First-principles data

Ta (tantalum) in Im3̄m, #229, sheared along [1̄1̄1] on the (112) plane with hydrostatic pressure held at 4 GPa, remaining stresses relaxed, stress and strain referenced to the hydrostatically compressed crystal
functional: r2SCAN
remark: past the first instability in r2SCAN
bond length d of the most stretched Ta–Ta pair at a shear strain of 17.5%: 3.579 Å
bond length d of the most stretched Ta–Ta pair at a shear strain of 19.3%: 3.610 Å
bond length d of the most stretched Ta–Ta pair at a shear strain of 21%: 3.642 Å
bond length d of the most stretched Ta–Ta pair at a shear strain of 22.8%: 3.674 Å
bond length d of the most stretched Ta–Ta pair at a shear strain of 24.5%: 3.708 Å